Relaxed structures from a DFT study of interstitial B near the interface of Si4O5N2 on Si(001)

They can include metastable forms and reference structures, such as a clean host or a free molecule. Learned potentials proposed many of the starting structures, and made any amorphous part.

A periodic cell (BH12N44O108Si308, charge +1), relaxed in HSE06:
473
Lattice="11.5491 11.5491 0 -11.5491 11.5491 0 -0.5436 -0.5228 28.8671" pbc="T T T"
O 4.592 5.966 0.064
O -0.658 7.276 0.142
O -0.648 18.823 0.154
O 0.396 11.339 0.334
O -11.149 11.357 0.34
O 3.316 11.242 0.392
O -8.236 11.333 0.357
Si -2.269 3.838 0.536
Si 4.329 7.527 0.49
Si -1.249 11.408 0.517
Si 10.309 11.426 0.524
Si 2.157 3.518 0.631
Si -6.591 11.295 0.623
Si -6.486 14.798 0.631
Si -2.305 15.364 0.562
O 5.156 17.573 0.627
Si -6.962 7.538 0.683
Si 4.956 11.181 0.652
Si 2.155 15.126 0.685
Si 5.12 14.788 0.828
Si -2.092 7.443 0.994
Si 2.106 7.643 1.038
B -6.328 16.725 0.981
Si -2.079 19.002 0.996
Si 2.287 19.133 1.047
Si -9.694 11.355 1.147
Si 1.842 11.349 1.158
O 5.428 7.742 1.816
O -5.974 8.102 1.846
Si -1.974 13.34 1.824
Si 9.577 13.35 1.813
Si 1.856 5.527 2.034
Si -1.998 9.572 1.972
Si 5.467 16.75 2.047
Si -1.978 21.119 1.977
Si -6.065 13.117 2.116
Si 1.812 17.082 2.067
Si -2.128 5.507 2.212
Si 5.482 12.96 2.152
Si -2.144 17.072 2.226
Si 5.53 9.48 2.296
Si -6.003 9.69 2.296
Si -9.703 13.382 2.259
Si 1.846 13.38 2.252
Si 1.781 9.447 2.446
Si 1.827 20.973 2.397
Si 5.682 6.108 2.604
Si -3.96 13.31 3.261
Si 7.591 13.264 3.258
Si -0.191 1.866 3.424
Si -4.133 5.581 3.402
Si -0.108 5.559 3.437
Si 7.628 9.575 3.399
Si -3.928 9.661 3.402
Si -0.188 13.41 3.428
Si -0.131 17.116 3.448
Si 3.67 17.11 3.532
Si -0.198 21.005 3.536
Si 3.625 5.658 3.643
Si -0.244 9.461 3.561
Si -7.837 13.307 3.64
Si 3.703 13.262 3.649
Si -7.847 9.577 3.748
Si -3.904 17.253 3.72
Si 3.689 9.512 3.759
Si -4.041 7.599 4.698
Si 7.508 15.191 4.739
Si -0.192 7.494 4.837
Si -3.969 11.508 4.817
Si -0.195 11.459 4.808
Si 7.566 11.458 4.793
Si 11.369 11.454 4.792
Si -4.027 15.183 4.813
Si -0.17 19.056 4.841
Si -0.16 3.708 4.871
Si 7.618 7.695 4.918
Si 3.714 15.23 4.931
Si -7.823 15.255 4.942
Si -0.159 15.255 4.874
Si 3.72 19.072 4.887
Si 3.658 7.555 5.024
Si 3.659 11.425 5.049
Si -7.893 11.468 5.052
Si -2.145 7.528 6.145
Si -2.127 3.704 6.169
Si 1.757 3.699 6.247
Si -5.89 7.558 6.19
Si -5.884 11.437 6.228
Si 5.665 11.422 6.229
Si 9.472 11.437 6.182
Si -2.08 11.461 6.206
Si -2.1 15.249 6.209
Si 1.76 15.235 6.248
Si 5.659 15.222 6.224
Si 1.762 19.09 6.2
Si 1.687 7.564 6.276
Si 5.656 7.572 6.261
Si -9.87 11.448 6.254
Si 1.677 11.428 6.253
Si -5.895 15.236 6.261
Si -2.034 19.139 6.276
Si -2.105 9.485 7.511
Si 1.728 21.039 7.541
Si 1.735 1.79 7.617
Si -5.891 5.629 7.557
Si -2.127 5.63 7.551
Si 1.744 5.628 7.612
Si -5.917 9.488 7.554
Si 1.696 9.508 7.586
Si 5.629 9.506 7.598
Si 9.492 9.536 7.588
Si -5.916 13.316 7.614
Si -2.081 13.342 7.605
Si 1.739 13.327 7.613
Si 5.636 13.317 7.598
Si 9.454 13.34 7.564
Si -5.889 17.182 7.602
Si -2.103 17.181 7.588
Si 1.761 17.182 7.588
Si -0.199 5.634 8.943
Si 3.699 5.64 8.943
Si -7.883 9.504 8.872
Si -4.003 9.496 8.916
Si -0.208 9.506 8.929
Si 3.651 9.512 8.898
Si 7.557 9.507 8.944
Si -7.865 13.307 8.932
Si 3.69 13.304 8.925
Si 7.545 13.31 8.947
Si 3.711 17.186 8.921
Si -0.145 21.07 8.947
Si -0.181 1.784 8.955
Si -4.011 5.633 8.956
Si -4.006 13.315 8.961
Si -0.164 13.326 8.972
Si -3.997 17.186 8.981
Si -0.167 17.184 8.953
Si -0.15 -0.133 10.34
Si -4.022 3.684 10.277
Si -0.175 3.696 10.299
Si -7.879 7.603 10.254
Si -4.012 7.588 10.282
Si -0.173 7.595 10.279
Si 3.663 7.608 10.271
Si 7.542 7.594 10.301
Si -7.88 11.385 10.291
Si -4.017 11.393 10.33
Si -0.173 11.399 10.336
Si 3.666 11.395 10.302
Si 7.534 11.406 10.342
Si -7.86 15.228 10.274
Si -4.018 15.234 10.294
Si -0.154 15.244 10.306
Si 3.695 15.229 10.262
Si -0.158 19.149 10.284
Si -2.11 3.647 11.619
Si 1.772 3.663 11.638
Si -2.084 7.614 11.631
Si -5.96 7.667 11.608
Si 5.588 7.671 11.618
Si -5.945 15.237 11.636
Si -2.097 15.196 11.621
Si 1.787 15.209 11.643
Si 5.606 15.236 11.628
Si -2.072 19.167 11.637
Si 1.747 7.569 11.661
Si -9.767 11.393 11.704
Si -5.976 11.393 11.666
Si -2.091 11.405 11.696
Si 1.769 11.385 11.699
Si 5.572 11.399 11.675
Si 9.469 11.406 11.694
Si 1.761 19.116 11.658
Si -2.064 5.619 12.836
Si -6.006 5.699 12.839
Si 5.541 5.701 12.842
Si -2.056 17.169 12.838
Si 1.758 5.593 12.961
Si -5.978 13.312 13.019
Si 5.568 13.317 13.023
Si 1.767 17.142 12.96
Si -2.101 1.771 13.061
Si 1.757 1.768 13.068
Si -9.74 9.467 13.081
Si -5.928 9.527 13.111
Si -2.097 9.499 13.077
Si 1.806 9.468 13.087
Si 5.621 9.532 13.119
Si 9.455 9.503 13.081
Si -2.099 13.319 13.063
Si 1.754 13.31 13.067
Si -4.029 5.778 14.03
Si -4.028 17.33 14.025
Si -0.212 5.445 14.242
Si -0.202 16.992 14.242
Si 3.699 5.677 14.301
Si 3.704 17.224 14.302
Si -0.179 1.716 14.438
Si -0.15 9.425 14.4
Si -4.063 13.28 14.379
Si -0.177 13.263 14.442
Si 7.484 13.28 14.382
Si -7.867 13.37 14.437
Si 3.679 13.366 14.44
Si -0.145 20.971 14.398
Si -7.832 9.459 14.521
Si 3.716 9.463 14.529
Si -3.989 9.627 14.511
Si 7.56 9.632 14.517
Si -4.223 3.866 15.277
Si -4.219 15.419 15.27
Si -0.124 7.367 15.524
Si -0.121 18.913 15.524
Si -4.017 7.545 15.576
Si 7.532 7.545 15.575
Si 3.611 3.816 15.739
Si 3.608 15.363 15.74
Si -0.27 3.622 15.825
Si -11.737 11.319 15.8
Si -0.185 11.319 15.808
Si -7.818 11.45 15.804
Si 3.732 11.453 15.816
Si -0.261 15.171 15.825
Si -7.808 7.47 15.861
Si 3.741 7.471 15.864
Si -3.925 11.537 16.048
Si 7.615 11.543 16.057
Si -2.489 3.862 16.741
Si -2.48 15.412 16.73
Si -2.065 7.08 16.765
Si -5.924 15.998 16.784
Si 5.619 15.997 16.786
Si -2.066 18.623 16.761
Si -5.766 6.797 16.933
Si 5.785 6.797 16.936
Si 1.692 6.879 16.913
Si 1.694 18.421 16.914
Si 1.696 4.379 17.045
Si -9.806 11.744 17.004
Si 1.745 11.743 17.018
H -9.822 13.244 16.995
H 1.725 13.243 17.008
Si 1.702 15.922 17.057
Si -5.972 11.505 17.29
Si 5.57 11.515 17.315
N -2.264 5.429 17.404
N -2.261 16.974 17.407
Si -1.874 11.511 17.473
Si 9.672 11.512 17.464
O -3.248 14.298 17.738
O -3.259 2.759 17.763
O 1.386 7.835 18.22
O -6.186 10.115 18.195
O 5.351 10.121 18.21
O 1.387 19.377 18.219
O -5.5 15.497 18.324
O 6.034 15.5 18.33
N -1.795 7.634 18.402
O -2.088 10.23 18.444
O 9.455 10.231 18.434
N -5.904 12.9 18.387
N 5.637 12.899 18.427
N -1.802 19.182 18.395
O -1.315 1.109 18.526
O 1.964 3.718 18.529
O -5.264 6.98 18.488
O 6.287 6.977 18.492
O -1.314 12.658 18.536
O 1.978 15.262 18.543
Si -4.644 14.14 18.573
Si 6.892 14.149 18.598
Si -1.862 6.011 18.94
Si -1.861 17.562 18.942
Si -9.71 11.5 19.337
Si -2.171 8.938 19.411
Si 1.838 11.503 19.354
Si -2.178 20.488 19.399
O -0.433 5.449 19.453
Si -7.124 9.946 19.533
O -0.432 17.006 19.461
O -8.132 8.672 19.552
O 3.411 8.672 19.564
Si 4.417 9.947 19.552
N -7.993 11.451 19.576
N 3.552 11.452 19.612
Si 1.805 8.373 19.677
Si -7.013 12.876 19.743
Si 1.812 19.921 19.672
Si 4.53 12.876 19.791
N 1.04 1.489 19.929
Si -4.42 7.065 19.871
N 1.039 13.041 19.942
Si -4.418 18.618 19.875
Si -0.683 1.312 20.026
Si 1.912 3.043 20.004
N -3.755 8.664 20.01
N 7.789 8.671 20.007
N -10.361 9.989 20.025
N 1.184 9.991 20.038
Si -0.684 12.865 20.037
Si 1.914 14.594 20.023
N -3.08 5.924 20.113
O -4.13 13.839 20.068
O 7.396 13.862 20.098
N -3.073 17.483 20.122
N -8.072 14.073 20.528
N 3.471 14.074 20.573
O 1.344 7.104 20.669
O -1.178 9.028 20.742
O 1.35 18.658 20.671
O -1.18 20.569 20.724
Si 0.432 5.706 20.805
O -6.145 9.713 20.796
O 5.401 9.711 20.81
O -3.989 11.234 20.826
O 7.546 11.246 20.819
Si 0.435 17.262 20.812
O -1.407 2.476 20.897
H -5.421 6.842 20.917
H 6.132 6.844 20.923
O -0.935 11.537 20.91
O 10.617 11.531 20.897
O -1.403 14.032 20.909
O 1.313 4.298 20.952
O 1.313 15.854 20.961
Si -4.545 9.736 21.067
Si 7.003 9.743 21.066
Si -0.102 21.725 21.148
Si -0.099 10.187 21.169
Si -4.505 12.729 21.207
Si 7.036 12.736 21.229
N -6.185 12.709 21.285
N 5.357 12.716 21.339
Si -2.555 5.639 21.717
Si -2.545 17.198 21.726
N -0.822 5.879 22.013
H -8.658 12.061 22.025
Si -7.673 13.145 22.012
N -0.811 17.432 22.028
H 2.893 12.067 22.088
Si 3.869 13.159 22.071
O -2.917 4.146 22.21
O -2.916 15.704 22.215
Si -2.301 2.659 22.259
Si -2.307 14.214 22.265
O -3.58 13.215 22.438
O 7.981 13.205 22.451
O -3.487 6.668 22.554
O -4.264 9.245 22.597
O 7.293 9.258 22.598
O -11.022 10.313 22.644
O -3.476 18.23 22.564
O 0.547 10.355 22.66
Si -4.355 7.794 23.307
Si 7.204 7.809 23.311
O -5.942 7.414 23.372
O 5.618 7.422 23.373
O -1.391 2.428 23.565
O -7.576 13.549 23.584
O 3.945 13.582 23.648
O -1.409 13.979 23.581
H 1.221 4.755 23.709
Si -0.628 6.174 23.699
H 1.27 16.325 23.714
Si -0.614 17.713 23.718
O -0.791 7.754 24.057
Si -10.546 10.848 24.12
O -0.781 19.292 24.083
Si 1.004 10.875 24.151
N 0.819 5.479 24.289
O 3.21 8.077 24.348
O -9.031 11.427 24.282
N 0.825 17.003 24.315
H -4.502 4.353 24.354
O -1.932 5.538 24.448
O -8.343 8.068 24.355
O 2.507 11.475 24.375
H -4.503 15.934 24.357
O -1.93 17.089 24.456
O 0.057 0.52 24.576
O 0.041 12.082 24.611
Si -6.861 7.5 24.7
Si 4.694 7.517 24.694
Si -7.965 12.53 24.824
Si -1.04 1.641 24.926
N -3.752 7.73 24.912
Si 3.573 12.584 24.916
Si -1.071 13.195 24.947
N -3.748 19.304 24.92
N 0.868 9.464 25.116
N 0.869 21.016 25.121
N -4.462 4.932 25.18
N -4.462 16.51 25.184
Si -3.197 6.078 25.306
Si -0.658 8.744 25.335
Si -3.189 17.647 25.31
O 4.594 6.052 25.412
O -6.651 11.761 25.373
O 4.903 11.82 25.445
O 4.588 17.566 25.386
Si -0.654 20.297 25.351
Si 2.172 8.471 25.547
O -1.771 9.896 25.457
O 9.774 9.9 25.462
Si -9.371 8.479 25.558
O -2.34 12.447 25.619
O 9.242 12.459 25.625
N -6.195 8.611 25.834
N 5.357 8.644 25.818
Si 1.303 5.525 25.939
O -0.471 2.741 25.957
Si -4.511 8.811 26.032
Si 7.041 8.842 26.037
N -4.281 10.525 26.016
O -8.546 13.458 26.004
O -0.542 14.292 26
Si 1.312 17.082 25.967
N 7.269 10.563 26.055
O 3.021 13.496 26.133
Si -5.834 5.135 26.178
O 1.803 7.041 26.227
Si -5.838 16.687 26.179
O 1.784 18.604 26.23
O 2.415 4.414 26.306
Si -2.659 10.998 26.26
Si 8.906 11.014 26.268
O 2.435 16 26.399
Si -5.631 11.437 26.605
O -0.662 7.888 26.701
O 2.925 9.347 26.67
O -8.613 9.354 26.674
Si 5.93 11.487 26.671
N -6.494 15.192 26.73
O -0.672 19.455 26.725
N 5.065 15.223 26.817
N -2.705 6.165 26.928
Si -8.203 14.777 26.895
N -2.705 17.723 26.935
N -0.035 5.229 26.993
Si 3.371 14.831 27.016
N -0.04 16.786 27
Si -7.114 9.1 27.188
Si 4.436 9.144 27.154
O -5.037 12.83 27.186
Si -0.482 3.597 27.32
O 6.486 12.865 27.315
O -5.27 6.02 27.428
Si -1.116 6.498 27.404
Si -0.461 15.155 27.355
Si -1.111 18.056 27.416
O -5.274 17.527 27.477
O -4.118 8.371 27.551
O 7.402 8.367 27.554
Si -5.521 14.234 27.843
Si -3.94 6.79 27.941
N -6.467 10.555 27.871
N 5.08 10.557 27.896
O -2.333 10.993 27.856
O 9.228 11.002 27.862
Si -3.942 18.339 27.946
Si 6.021 14.296 27.958
O -1.868 3.561 28.114
O -1.789 15.147 28.25
O -7.181 7.905 28.256
O 4.408 7.987 28.281
O 0.606 14.405 28.297
O 0.488 2.848 28.356
H 1.076 7.361 28.539
O -4.244 3.452 28.633
N -8.511 14.352 28.557
O -4.237 14.918 28.567
H 1.213 18.825 28.559
N 3.127 14.529 28.729

A periodic cell (BH12N44O108Si308, net moment 1 μB), relaxed in HSE06:
473
Lattice="11.5491 11.5491 0 -11.5491 11.5491 0 -0.5436 -0.5228 28.8671" pbc="T T T"
O -0.628 7.243 0.069
O -0.626 18.811 0.166
O -11.155 11.343 0.348
O 0.391 11.329 0.34
Si 4.316 7.444 0.397
O 3.302 11.234 0.367
O -8.246 11.38 0.399
Si -1.249 11.414 0.548
Si 10.302 11.404 0.549
Si -2.296 15.364 0.549
Si -2.184 3.823 0.551
N 3.679 3.815 0.643
Si 4.95 11.154 0.625
O 5.18 17.562 0.641
Si -6.957 7.518 0.699
Si -6.602 11.287 0.667
Si 2.207 15.109 0.675
Si 5.196 14.805 0.83
Si 2.035 3.595 0.987
Si -2.04 7.423 0.956
Si -2.07 18.982 0.997
Si 2.123 7.602 1.064
Si -6.235 15.025 1.056
Si 2.293 19.107 1.065
Si -9.711 11.344 1.173
Si 1.844 11.326 1.155
O 5.486 7.787 1.511
Si -1.976 13.335 1.845
Si 9.571 13.325 1.84
O -5.973 8.088 1.861
Si -1.983 9.544 1.968
Si -1.986 21.092 1.986
Si 5.528 9.361 2.125
Si 5.488 12.944 2.114
Si 5.478 16.749 2.071
Si 1.818 17.051 2.07
Si -2.152 5.51 2.216
Si 1.681 5.59 2.198
Si -5.996 13.055 2.166
Si 1.86 13.363 2.241
Si -2.156 17.045 2.225
Si -6.012 9.671 2.327
Si 1.784 9.421 2.442
Si -9.777 13.307 2.378
Si 1.825 20.951 2.408
Si -5.89 16.804 2.471
Si 7.573 9.518 3.34
Si -3.921 13.246 3.328
Si 7.576 13.228 3.259
Si -4.138 5.572 3.42
Si -3.918 9.623 3.408
Si -0.173 13.4 3.428
Si -0.137 17.081 3.439
Si -0.253 1.82 3.509
Si 3.667 17.081 3.541
Si -0.206 20.978 3.542
Si -0.224 5.589 3.558
Si 3.632 5.559 3.58
Si -0.238 9.446 3.565
Si 3.721 13.231 3.63
Si 3.74 9.446 3.68
Si -7.825 13.283 3.654
Si -3.973 17.127 3.658
Si -7.855 9.547 3.771
Si -4.044 7.58 4.72
Si 7.506 15.162 4.739
Si 7.559 7.607 4.822
Si -0.186 11.442 4.807
Si 7.55 11.393 4.764
Si 11.34 11.404 4.836
Si -3.982 15.131 4.849
Si -0.182 19.02 4.833
Si -0.193 3.687 4.924
Si -0.23 7.519 4.903
Si 3.697 7.483 4.939
Si -3.937 11.446 4.853
Si -0.153 15.232 4.884
Si 3.718 15.192 4.929
Si 3.709 19.04 4.9
Si 3.682 11.359 4.993
Si -7.853 15.225 4.96
Si -7.887 11.443 5.064
Si -2.155 3.671 6.201
Si -5.899 7.536 6.201
Si -2.171 7.528 6.197
Si 1.728 7.518 6.234
Si 5.651 7.535 6.232
Si -5.875 11.406 6.24
Si -2.054 11.423 6.233
Si 1.706 11.388 6.223
Si 5.663 11.387 6.212
Si 9.433 11.38 6.191
Si -5.895 15.207 6.247
Si -2.076 15.193 6.245
Si 1.768 15.206 6.247
Si 5.659 15.198 6.224
Si -2.09 19.075 6.214
Si 1.746 19.059 6.204
Si 1.739 3.657 6.277
Si -9.871 11.421 6.264
Si 1.721 21.009 7.543
Si 1.719 1.753 7.638
Si -2.139 5.607 7.571
Si 1.743 5.606 7.609
Si -5.922 9.464 7.568
Si -2.108 9.47 7.555
Si 1.716 9.464 7.557
Si 5.627 9.467 7.577
Si 9.459 9.465 7.564
Si -5.916 13.297 7.613
Si -2.063 13.299 7.633
Si 1.749 13.286 7.598
Si 5.635 13.283 7.586
Si 9.432 13.293 7.572
Si -2.107 17.149 7.58
Si -5.892 17.154 7.588
Si 1.758 17.153 7.59
Si 5.655 17.154 7.563
Si -0.199 5.614 8.945
Si 3.7 5.619 8.937
Si -7.893 9.482 8.879
Si -4.014 9.486 8.938
Si -0.183 9.472 8.924
Si 3.656 9.486 8.886
Si 7.543 9.472 8.938
Si -7.867 13.284 8.933
Si 3.692 13.279 8.917
Si -0.173 17.162 8.948
Si 3.707 17.166 8.925
Si -0.169 21.033 8.927
Si -0.2 1.748 8.962
Si -4.02 5.615 8.97
Si -4.007 13.293 8.965
Si -0.143 13.286 8.979
Si 7.53 13.279 8.953
Si -4.002 17.164 8.973
Si -4.029 3.66 10.278
Si -0.18 3.671 10.294
Si -7.885 7.585 10.259
Si -4.018 7.572 10.294
Si -0.169 7.573 10.285
Si 3.664 7.587 10.266
Si 7.536 7.567 10.301
Si -11.718 11.378 10.334
Si -7.887 11.368 10.294
Si -4.026 11.383 10.344
Si -0.157 11.364 10.339
Si 3.667 11.37 10.294
Si 7.526 11.373 10.339
Si -7.862 15.21 10.27
Si -4.02 15.216 10.29
Si -0.153 15.219 10.298
Si 3.693 15.205 10.257
Si -0.162 19.127 10.282
Si -2.113 3.631 11.616
Si 1.769 3.647 11.634
Si -2.084 7.603 11.633
Si -5.967 7.657 11.614
Si 5.584 7.654 11.619
Si -5.947 15.224 11.633
Si -2.096 15.18 11.614
Si 1.785 15.194 11.637
Si 5.6 15.218 11.627
Si -2.076 19.152 11.635
Si 1.751 7.552 11.662
Si -9.78 11.376 11.697
Si -5.986 11.386 11.673
Si -2.086 11.389 11.691
Si 1.777 11.365 11.702
Si 5.568 11.378 11.673
Si 9.459 11.384 11.695
Si 1.754 19.105 11.66
Si -2.065 5.605 12.831
Si -6.01 5.684 12.834
Si 5.539 5.686 12.843
Si -2.056 17.154 12.833
Si 1.759 5.578 12.96
Si -5.985 13.306 13.022
Si 5.566 13.299 13.019
Si 1.763 17.128 12.954
Si -2.105 1.756 13.059
Si -9.747 9.46 13.084
Si -5.935 9.522 13.113
Si -2.099 9.491 13.078
Si 1.811 9.452 13.089
Si 5.62 9.517 13.121
Si 9.451 9.488 13.085
Si -9.8 13.303 13.064
Si -2.097 13.307 13.057
Si 1.755 13.297 13.063
Si -4.033 5.77 14.02
Si -4.027 17.323 14.022
Si -0.213 5.438 14.239
Si -0.204 16.985 14.239
Si 3.699 5.667 14.302
Si 3.699 17.215 14.293
Si -0.183 1.714 14.438
Si -0.149 9.421 14.397
Si -4.063 13.28 14.374
Si -0.177 13.258 14.438
Si 7.481 13.267 14.378
Si -7.874 13.366 14.436
Si 3.678 13.359 14.436
Si -0.151 20.973 14.406
Si -7.838 9.461 14.522
Si 3.718 9.455 14.533
Si -3.995 9.633 14.507
Si 7.56 9.624 14.522
Si -4.23 3.857 15.264
Si -4.218 15.417 15.272
Si -0.126 7.362 15.517
Si -0.121 18.908 15.519
Si -4.026 7.547 15.556
Si -4.014 19.087 15.575
Si 3.607 3.811 15.744
Si 3.606 15.358 15.734
Si -0.272 3.623 15.825
Si -7.816 7.467 15.844
Si -11.739 11.327 15.81
Si -0.182 11.316 15.805
Si -7.819 11.453 15.809
Si 3.737 11.45 15.815
Si -0.262 15.166 15.824
Si 3.746 7.464 15.863
Si -3.928 11.548 16.047
Si 7.619 11.539 16.063
Si -2.497 3.866 16.726
Si -2.078 7.089 16.746
Si -2.48 15.415 16.733
Si -5.927 16 16.782
Si 5.617 15.999 16.776
Si -2.061 18.622 16.76
Si -5.778 6.803 16.91
Si 5.792 6.797 16.941
Si 1.693 6.88 16.904
Si 1.693 18.424 16.908
Si -9.805 11.755 17.01
Si 1.749 11.753 17.01
H -9.82 13.254 16.996
H 1.728 13.252 16.988
Si 1.694 4.38 17.05
Si 1.702 15.924 17.051
Si -5.974 11.53 17.297
Si 5.573 11.518 17.316
N -2.296 5.44 17.378
N -2.254 16.975 17.413
Si -1.873 11.526 17.462
Si 9.678 11.529 17.483
O -3.255 14.305 17.743
O -3.259 2.767 17.759
O 1.394 7.862 18.193
O -6.184 10.142 18.202
O 5.348 10.124 18.21
O 1.398 19.393 18.208
O -5.503 15.514 18.327
O 6.031 15.509 18.322
N -1.823 7.643 18.388
O -2.094 10.246 18.434
O 9.486 10.236 18.441
N -5.912 12.921 18.401
N 5.646 12.904 18.427
N -1.784 19.188 18.391
O 1.966 3.723 18.537
O -5.298 7.019 18.465
O 6.305 6.977 18.495
O -1.309 12.682 18.517
O 1.984 15.268 18.537
O -1.329 1.122 18.563
Si -4.65 14.158 18.58
Si 6.894 14.161 18.596
Si -1.907 6.017 18.916
Si -1.843 17.569 18.942
Si -9.711 11.519 19.343
Si 1.842 11.519 19.344
O -0.47 5.445 19.407
Si -2.185 8.952 19.397
Si -2.155 20.491 19.401
O -8.123 8.694 19.543
Si -7.124 9.974 19.538
O -0.411 17.016 19.458
O 3.407 8.684 19.578
Si 4.421 9.955 19.557
N -7.996 11.476 19.589
N 3.555 11.461 19.613
Si 1.797 8.392 19.658
Si 1.824 19.938 19.66
Si -4.458 7.096 19.849
Si -7.021 12.904 19.763
Si 4.539 12.882 19.79
N 1.034 1.502 19.944
N 1.04 13.055 19.937
Si -4.397 18.63 19.877
Si 1.898 3.062 20.018
N -3.77 8.687 20
N 7.806 8.688 19.996
N -10.354 10.002 20.023
N 1.174 10.008 20.012
Si -0.686 12.889 20.022
Si 1.924 14.603 20.018
Si -0.687 1.319 20.061
N -3.142 5.928 20.076
O -4.135 13.871 20.075
O 7.399 13.893 20.1
N -3.046 17.503 20.131
O 1.313 7.118 20.631
N -8.085 14.097 20.556
N 3.48 14.083 20.565
O -1.186 9.048 20.722
O 1.379 18.67 20.657
O -1.159 20.568 20.729
Si 0.385 5.731 20.759
O -6.148 9.744 20.803
O 5.42 9.724 20.805
O -3.994 11.266 20.824
O 7.556 11.278 20.785
Si 0.463 17.278 20.804
O 1.27 4.327 20.939
H -5.464 6.883 20.891
H 6.159 6.855 20.929
O 10.626 11.53 20.924
O -0.958 11.555 20.875
O -1.399 14.054 20.906
O -1.389 2.477 20.96
Si 7.025 9.773 21.049
O 1.336 15.867 20.956
Si -4.547 9.765 21.063
Si -0.111 10.213 21.139
Si -4.506 12.759 21.214
Si 7.048 12.76 21.226
Si -0.083 21.727 21.163
N -6.186 12.743 21.301
N 5.368 12.729 21.337
Si -2.615 5.659 21.678
Si -2.504 17.237 21.736
N -0.895 5.957 21.925
Si -7.671 13.171 22.043
N -0.767 17.467 22.026
H -8.649 12.08 22.059
H 2.91 12.078 22.081
Si 3.879 13.175 22.067
O -2.937 4.165 22.199
O -2.884 15.745 22.226
Si -2.303 2.687 22.306
Si -2.298 14.245 22.266
O -3.577 13.252 22.438
O -3.541 6.692 22.521
O 7.986 13.216 22.459
O -4.26 9.281 22.593
O 7.351 9.317 22.581
O -10.978 10.316 22.65
O 0.549 10.421 22.615
O -3.413 18.293 22.564
O 5.669 7.497 23.327
Si -4.369 7.832 23.305
Si 7.256 7.872 23.304
O -5.957 7.466 23.375
H 1.211 5.055 23.517
Si -0.713 6.339 23.587
O -7.56 13.572 23.617
O 3.948 13.611 23.637
O -1.413 14.001 23.586
O -1.434 2.507 23.653
H 1.329 16.359 23.716
Si -0.546 17.764 23.713
O -0.945 7.914 23.923
N 0.765 5.729 24.124
Si -10.54 10.88 24.131
Si 0.988 10.914 24.119
O -0.725 19.342 24.084
H -4.523 4.417 24.294
O 3.238 8.104 24.271
O -9.046 11.498 24.336
H -4.362 15.972 24.312
N 0.888 17.044 24.314
O -1.943 5.626 24.383
O -8.337 8.112 24.377
O 2.48 11.531 24.352
O 0.02 0.538 24.526
O -1.852 17.145 24.456
Si 4.728 7.568 24.64
O 0.004 12.089 24.609
Si -6.858 7.533 24.716
N -3.762 7.772 24.907
Si -7.96 12.58 24.879
Si 3.573 12.609 24.906
N -3.705 19.369 24.914
Si -1.031 1.667 24.974
N 0.842 9.472 25.031
Si -1.085 13.22 24.958
N -4.462 4.968 25.137
N -4.364 16.599 25.1
N 0.886 21.063 25.151
Si -3.199 6.113 25.277
O 4.686 6.096 25.336
Si -0.697 8.789 25.272
Si -3.113 17.725 25.288
O -6.952 6.043 25.387
O -6.672 11.777 25.436
O 4.903 11.835 25.414
Si -0.632 20.332 25.372
Si 2.183 8.522 25.457
O -1.789 9.942 25.514
O 9.793 9.93 25.491
O 2.479 4.492 25.626
Si -9.363 8.512 25.584
O -2.359 12.493 25.648
Si 1.323 5.623 25.735
O 9.253 12.487 25.677
N 5.366 8.682 25.784
N -6.189 8.629 25.862
Si -4.508 8.852 26.049
Si 7.043 8.873 26.039
O -0.527 14.314 25.997
Si 1.35 17.103 25.977
O -0.385 2.676 26.053
N -4.306 10.581 26.083
N 7.276 10.59 26.052
O -8.49 13.548 26.066
O 3.043 13.527 26.126
Si -5.727 16.751 26.094
Si -5.815 5.156 26.164
O 1.848 7.098 26.167
O 1.803 18.63 26.245
Si -2.678 11.047 26.305
Si 8.907 11.034 26.296
O 2.479 16.03 26.415
Si 3.413 3.524 26.549
O 2.927 9.496 26.499
N -6.359 15.228 26.539
O -0.652 7.83 26.566
O -8.609 9.367 26.715
Si -5.678 11.468 26.696
Si 5.916 11.494 26.655
O -0.636 19.477 26.739
N 5.108 15.241 26.812
N 0.079 5.223 26.9
N -2.671 6.129 26.889
N -2.668 17.77 26.925
Si 3.413 14.849 27.022
N -0.009 16.8 27
Si 4.383 9.174 27.089
Si -7.113 9.086 27.223
Si -1.064 6.456 27.331
O 6.47 12.867 27.304
Si -0.268 3.594 27.375
O -5.234 6.031 27.412
O -5.236 12.86 27.387
Si -0.419 15.166 27.36
O -5.24 17.553 27.443
Si -1.078 18.072 27.427
O -4.063 8.369 27.54
O 7.4 8.389 27.554
Si -3.888 6.781 27.916
N -6.476 10.521 27.928
N 5.061 10.557 27.859
O -2.347 11.049 27.895
O 9.214 11.002 27.891
Si 6.097 14.322 27.942
Si -5.591 14.375 27.888
Si -3.917 18.363 27.941
O 4.157 7.981 28.122
O 0.867 2.957 28.334
O -1.577 3.565 28.308
O -7.181 7.865 28.258
O 0.684 14.415 28.259
O -1.725 15.136 28.282
B 3.317 4.184 28.393
O -4.068 3.417 28.481
O 3.779 5.455 28.549
O -4.188 14.942 28.495
H 1.052 7.295 28.575
H 1.233 18.805 28.572
N 3.193 14.532 28.732
